crystal	space group	system	functional	remark	vacancy–solute binding energy, positive for attraction [eV]
Mo<sub>3</sub>Si (trimolybdenum silicide)	Pm-3n	vacancy-assisted silver migration, on the Mo sublattice, in a pair with one Mo vacancy	r²SCAN	not checked against measurements	1.48
TaC (tantalum(IV) carbide)	Fm-3m	vacancy-assisted cadmium migration, on the Ta sublattice, in a pair with one Ta vacancy	PBEsol on r²SCAN geometries	not checked against measurements	-0.06
VN (vanadium(III) nitride)	P-6m2	vacancy-assisted tin migration, substituting for V, as a complex with a vacant V site	PBEsol on r²SCAN geometries	not checked against measurements; a structure wasn't relaxed in its final electronic state	0.67
TiC (titanium(IV) carbide)	Fm-3m	vacancy-assisted rhodium migration, on the C sublattice, in a pair with one C vacancy	RPBE on r²SCAN geometries	not checked against measurements	0.47